First-principles data

Task: estimate the DFT-r2SCAN result for TiNbCu2Ge4 in P4mm.
Answer: real dielectric function ε1(633 nm) 3.9 and dielectric loss factor ε″ at 633 nm wavelength 28